First-principles data

| Compound | Space group | System | Theory | Remark | Result | measured |
|---|---|---|---|---|---|---|
| cubic ordered Mg0.5Zn0.5Pd | Fm-3m | - | HSE06 | - | computed band-gap energy 0.0 eV | - |
| orthorhombic MgAg2TeSe4 | Imma | Imma order with 46% unlike pairs | HSE06 | - | density of electronic states g(E) within roughly 0.4 eV on either side of the Fermi level 0.135 states/eV per atom | - |
| orthorhombic Sc2S2Te | Immm | +3% biaxial strain in the (001) plane | DD-RSH-CAM | - | computed band-gap energy 2.0 eV | - |
| orthorhombic selenium | C2221 | -3% uniaxial strain along [010] | QSGW | - | computed band-gap energy 1.9 eV | unstrained Se (trigonal): band gap 1.8 eV (300 K, direct) |
| NiLi8 | I4/mmm | - | MACE-MPA-0 (machine-learned potential) | - | G_Hill 9.03 GPa; VRH-averaged elastic modulus E 24.00 GPa; C11 41.77 GPa; C12 7.98 GPa; C13 20.58 GPa; C33 28.22 GPa | - |
| MnFeSn | Pnma | - | SevenNet-l3i5 (machine-learned potential) | - | bulk modulus 132 GPa | - |
| Fe2ZnSi | P4/mmm | +1.5% uniaxial strain along [001] | PBEsol | - | density of electronic states g(E) within roughly 0.2 eV on either side of the Fermi level 0.921 states/eV per atom; mean carrier speed at the Fermi energy 2.780 10⁵ m/s; spin polarization near the Fermi level -66.13 %; largest atomic spin magnetic moment 0.718 μ_B; MAE (positive for easy axis) 0.031 meV per atom; magnetocrystalline anisotropy energy density (positive for an easy axis) 0.446 MJ/m³ | - |
| monoclinic Cu4BeZnGe2Se6Te2 | Pm | - | HSE06 | - | computed minimum direct energy gap 0.484 eV | - |
| cubic Ir2VAl | Fm-3m | - | PBEsol | - | magnetic moment per atom 0.5 μB/atom | - |
| FeCoPt6 | I4/mmm | - | SevenNet-0 (machine-learned potential) | - | E_form 0.0 eV/atom | - |
| tetragonal CaRhN | P42/mmc | - | TPSS | doubtful | 589 nm reflectivity 53.42 %; n at 589 nm 1.306; optical extinction coefficient at a wavelength of 589 nm 2.428 | - |
| CuFe3Ni3 | R3m | - | PBEsol | doubtful | E_form 0.1 eV/atom | - |
| trigonal Al4P2AsSb | P3m1 | - | optPBE-vdW | - | bulk modulus 66 GPa | - |
| monoclinic Bi3SbSe2Te4 | Pm | -2% biaxial strain in the (010) plane | r2SCAN50 | - | computed minimum direct energy gap 1.942 eV | - |
| rhombohedral Pd2Se3 | R-3m | - | r2SCAN+rVV10 | - | atomic volume 19 Å3/atom | - |
| triclinic LuPd3Au | P1 | P1 order with 44% unlike pairs | PET-OMAD-S (machine-learned potential) | - | E_form -0.6 eV/atom | - |